Calculated properties

| Formula | System | Theory | N–O bond length at the defect [angstrom] |
|---|---|---|---|
| monoclinic hafnia | Ba substituting for Hf next to N substituting for O (Ba_{Hf}–N_{O}), defect charge -1, O site with CN = 3, C1 point symmetry | HSE06 at r²SCAN's lattice | 1.481 |